First-principles data

Formula & Space group & Case & Theory & Result & observed \\
\hline
thallium bismuth sulfide & R-3m, rhombohedral & - & r²SCAN & volumetric mass density 7.26 g/cm^3; decomposition energy (negative if stable) -19 meV per atom; atomization energy per atom 3.06 eV atom⁻¹ & - \\
ErNbN$_{2}$ & P6$_{3}$/mmc, hexagonal & - & r2SCAN+rVV10 & volumetric mass density 10.12 g/cm^3; decomposition energy (negative if stable) -46 meV per atom & - \\
Tm$_{4}$S$_{3}$ & R-3m, rhombohedral & - & r2SCAN+rVV10 & volumetric mass density 8.50 g/cm^3; decomposition energy (negative if stable) 22 meV per atom; total density of states (TDOS) at E$_{F}$ 0.35 per eV per atom & - \\
Ga$_{5}$As$_{3}$Te$_{3}$ & Cm, monoclinic & - & r2SCAN+rVV10 & volumetric mass density 5.55 g/cm^3; decomposition energy (negative if stable) 26 meV per atom; atomization energy per atom 3.28 eV atom⁻¹ & - \\
BeSiAsP & I2$_{1}$2$_{1}$2$_{1}$, orthorhombic & spin-paired calculation & r2SCAN+rVV10 & volumetric mass density 3.36 g/cm^3; atomization energy per atom 4.20 eV atom⁻¹ & - \\
Rh$_{2}$Ag & P-3m1, trigonal & - & r²SCAN & volumetric mass density 11.72 g/cm^3; decomposition energy (negative if stable) 160 meV per atom; atomization energy per atom 4.42 eV atom⁻¹; total density of states (TDOS) at E$_{F}$ 1.01 per eV per atom & - \\
Sr2Pd2Zn15 & R-3m & - & r²SCAN & volumetric mass density 7.29 g/cm^3; decomposition energy (negative if stable) 35 meV per atom; atomization energy per atom 2.07 eV atom⁻¹; total density of states (TDOS) at E$_{F}$ 0.27 per eV per atom & - \\
Pr$_{2}$NBr$_{2}$F & Ibam, orthorhombic & - & optB86b-vdW & volumetric mass density 6.17 g/cm^3; decomposition energy (negative if stable) -61 meV per atom & - \\
Cd$_{2}$Sn$_{2}$As$_{3}$P & C2, monoclinic & - & r2SCAN+rVV10 & volumetric mass density 5.47 g/cm^3; decomposition energy (negative if stable) 2 meV per atom; atomization energy per atom 2.96 eV atom⁻¹ & - \\
Zn$_{5}$Se$_{4}$S & R3m, rhombohedral & - & r2SCAN+rVV10 & volumetric mass density 5.14 g/cm^3; decomposition energy (negative if stable) 8 meV per atom; atomization energy per atom 3.08 eV atom⁻¹ & - \\
ZrTa$_{3}$C$_{4}$ & Cmmm, orthorhombic & - & r²SCAN & volumetric mass density 12.29 g/cm^3; decomposition energy (negative if stable) 0 meV per atom; atomization energy per atom 8.29 eV atom⁻¹; total density of states (TDOS) at E$_{F}$ 0.29 per eV per atom & - \\
Tb$_{2}$Al & Pnma, orthorhombic & - & r²SCAN & volumetric mass density 7.18 g/cm^3; decomposition energy (negative if stable) -13 meV per atom; total density of states (TDOS) at E$_{F}$ 0.77 per eV per atom & - \\
Ba2RhCu & P63/mmc & - & r2SCAN+rVV10 & volumetric mass density 5.31 g/cm^3; decomposition energy (negative if stable) -28 meV per atom; atomization energy per atom 3.76 eV atom⁻¹; total density of states (TDOS) at E$_{F}$ 0.31 per eV per atom & - \\
Au2S & Pn-3m & - & rev-vdW-DF2 & volumetric mass density 9.55 g/cm^3 & density = 11 g/cm³ (cubic, 298 K) \\
Li$_{3}$Al$_{2}$ & R-3m, rhombohedral & - & r²SCAN & volumetric mass density 1.54 g/cm^3; decomposition energy (negative if stable) -8 meV per atom; atomization energy per atom 2.58 eV atom⁻¹; total density of states (TDOS) at E$_{F}$ 0.18 per eV per atom & - \\
N$_{2}$S$_{3}$O & Cc, monoclinic & - & r2SCAN+rVV10 & volumetric mass density 2.14 g/cm^3; decomposition energy (negative if stable) 386 meV per atom; atomization energy per atom 3.51 eV atom⁻¹ & - \\